Calculated properties

crystal  space group  case  functional  remark  result
rhombohedral yttrium scandium gallium nitride YSc2GaN4  #160  neutral Y_Ga (site 2 of 2), 48-atom simulation cell, with respect to the elemental phases  vdW-DF  doubtful: it includes the strain energy of another functional's geometry  ΔE_f -2.66 eV
tetragonal Mg-Sc-Zn compound Mg2ScZn  #99  Cd_Zn, substitution level 1/8  HSE06  -  ΔE_sub 0.14 eV